Calculated properties

| Crystal | Space group | System | Method | Remark | Surface energy [J m⁻²] |
|---|---|---|---|---|---|
| cubic TlBa<sub>2</sub>SbO<sub>6</sub> | Fm-3m | (111)-oriented surface | r2SCAN | may be polar | 1.30 |